Computed values

| formula | space group | case | method | enthalpy relative to the P21/c structure [meV/atom] |
|---|---|---|---|---|
| titanium dioxide | P4_2/nmc | P = 7.5 GPa | GGA-PBEsol | 95.16 |